DFT results

formula	space group	method	remark	energy of mixing from In2GaAlSb4 and In2BAlSb4 in the Cm structure [meV/atom]
In6GaB2Al3Sb12	P1	DFT-PBE	doubtful: it includes the strain energy of another functional's geometry	-1.460
In₆Ga₂BAl₃Sb₁₂	P1	DFT-PBE	doubtful: it includes the strain energy of another functional's geometry	-1.234